At the ωB97M-V with measured sublimation enthalpies level, the reaction Ru(PF3)5(g) + 15 H2(g) → Ru(s) + 5 PH3(g) + 15 HF(g) (remark: this method missed its lab check) shows a reaction enthalpy at 298 K of 9.56 eV.

According to ωB97M-V with measured sublimation enthalpies, the reaction Mo(PhEt)2(g) + 11 CH3OH(g) → Mo(s) + 11 CO(g) + 16 CH4(g) (PhEt: ethylbenzene) (remark: this method missed its lab check) has a reaction enthalpy at 298 K of -4.30 eV.

According to CCSD(T) with measured sublimation enthalpies, the reaction Rh(hfac)(CO)2(g) + 7/2 O3(g) → Rh(s) + 5/2 CF2O(g) + 1/2 CO2(g) + 4 CO(g) + 7/2 O2(g) + HF(g) (hfac: hexafluoroacetylacetonate) has a reaction enthalpy at 298 K of -11.09 eV.